Simulation summary

At the DFT-r2SCAN level, the (211) surface of Nd2Ni2In [P4/mbm, tetragonal] (NSP calculation) shows an electron work function of 3.3 eV. At the DFT-r2SCAN level, Ho2Rh3Ga5 [Ibam] shows a formation enthalpy of -0.9 eV/atom. According to r2SCAN+rVV10, the (102) surface of chalcopyrite CuBSe2 [I-42d] has a γ_surf of 0.6 J/m2. At the r2SCAN+rVV10 level, Nb3Cr3N [Fd-3m, cubic] shows an average volume per atom of 13 Å3/atom. According to DFT-r2SCAN, the (10-14) surface of Sc2Rh3Ga [P-3m1, trigonal] (remark: on (10−14), C next to Rh and Sc, H to Rh) has a dissociation barrier of adsorbed CH4 (r2SCAN) of 0.70 eV, a kinetic barrier to dissociative adsorption of CH4 gas with the r2SCAN meta-GGA of 0.503 eV and a r2SCAN TS energy for CH4 dissociation relative to the gas-phase molecule and clean surface of 0.50 eV. According to r2SCAN+rVV10, the (010) surface of AgInSeS [Cc, monoclinic] has an IP of 6.0 eV. According to the study of a defect (r2SCAN, against HSE06's band edges), Cu on Be's site in BeTe [F-43m] has a defect formation energy at mid-gap under the most favorable growth conditions of -0.13 eV. According to r2SCANh, Ca8Zn7BeO16 [Cm, monoclinic] has an average volume per atom of 12 Å3/atom. According to r2SCAN+rVV10, the (100) surface of ZnBeO2 [Pna2_1, orthorhombic] (remark: about 0.5 eV more on a face of like energy) has an ionization potential (semilocal DFT) of 6.68 eV and a semilocal EA of 3.16 eV. According to HSEsol, Y7In8AlTe16 [R-3m, rhombohedral] has an average volume per atom of 32 Å3/atom. According to DFT-r2SCAN, ScNi3B2 [Imma, orthorhombic] has a formation enthalpy of -0.6 eV/atom. According to DFT-r2SCAN, the (210) surface of Pr3Si2 [P4/mbm, tetragonal] has a γ_surf of 1.1 J/m2. According to HSEsol, Al31Si16SbTe16 [P2, monoclinic] has a calculated band-gap energy of 0.8 eV. According to DFT-r2SCAN, a dilute Tc solute in rock-salt HfN [Fm-3m] has an E_sol(Tc_Hf) of 2.39 eV, a solution energy of Tc on the Hf site at saturation of 2.59 eV and a ΔV per Tc-for-Hf substitution of -2.6 Å3. According to DFT-r2SCAN, Li3IrO4 [Cmmm, orthorhombic] has a compression modulus of 104 GPa. According to DFT-r2SCAN, Fe5Pt3 [Cmmm, orthorhombic] has a formation enthalpy of -0.2 eV/atom.